First-principles data

r2SCAN meta-GGA gives Ni6MnMo (space group No. 123) a volume dependence of the magnetic moment, ∂ln m/∂ln V of 0.59 and a bulk modulus B of 214 GPa.